{"compound": "GeSi2O6", "space_group": "#5", "system": "-2% (001) biaxial strain", "method": "PBEsol", "distance from germanium to the furthest atom in its first coordination sphere [Å]": 1.743, "perpendicular strain ε_⊥ along the (001) normal [%]": 0.712}
{"compound": "NbNiGe2Si2", "space_group": "C2", "system": "at 10 GPa", "method": "PBEsol", "distance from germanium to the furthest atom in its first coordination sphere [Å]": 2.710, "relative volume change [%]": -6.466}
{"compound": "ordered Sn0.25Ge0.75O2", "space_group": "#47", "system": "-1.5% (001) biaxial strain", "method": "PBE", "distance from germanium to the furthest atom in its first coordination sphere [Å]": 2.006, "perpendicular strain ε_⊥ along the (001) normal [%]": 0.405}
{"compound": "ordered Ge0.25Si0.75O2", "space_group": "#12", "system": "-1% (100) biaxial strain", "method": "PBEsol", "distance from germanium to the furthest atom in its first coordination sphere [Å]": 1.896, "perpendicular strain ε_⊥ along the (100) normal [%]": 0.999}
{"compound": "GeHf2O6", "space_group": "#21", "method": "PBE", "distance from germanium to the furthest atom in its first coordination sphere [Å]": 1.756}
{"compound": "ordered Ge0.5Si0.5O2", "space_group": "#5", "system": "+3% (001) biaxial strain", "method": "PBE", "distance from germanium to the furthest atom in its first coordination sphere [Å]": 1.759, "perpendicular strain ε_⊥ along the (001) normal [%]": -0.604}
{"compound": "ordered GeS0.75Se1.25", "space_group": "#5", "system": "-1% (001) biaxial strain", "method": "PBE", "distance from germanium to the furthest atom in its first coordination sphere [Å]": 2.393, "perpendicular strain ε_⊥ along the (001) normal [%]": 0.253}
{"compound": "HfMn3Fe3SiGe5", "space_group": "#3", "system": "-1.6% (100) biaxial strain", "method": "PBEsol", "distance from germanium to the furthest atom in its first coordination sphere [Å]": 3.152, "perpendicular strain ε_⊥ along the (100) normal [%]": 0.994}
{"compound": "ordered TiSi0.5Ge0.5", "space_group": "#47", "method": "PBEsol", "distance from germanium to the furthest atom in its first coordination sphere [Å]": 2.881}
{"compound": "GeSi3", "space_group": "Pmn21", "system": "+1.5% biaxial strain in the (001) plane", "method": "PBEsol", "distance from germanium to the furthest atom in its first coordination sphere [Å]": 2.418, "perpendicular strain ε_⊥ along the (001) normal [%]": -1.190}
{"compound": "ordered Ge0.875Si0.125", "space_group": "#35", "system": "-1% (001) biaxial strain", "method": "r2SCAN", "distance from germanium to the furthest atom in its first coordination sphere [Å]": 2.451, "perpendicular strain ε_⊥ along the (001) normal [%]": 0.395}
{"compound": "SnGeSi4", "space_group": "#2", "method": "PBEsol", "distance from germanium to the furthest atom in its first coordination sphere [Å]": 2.635}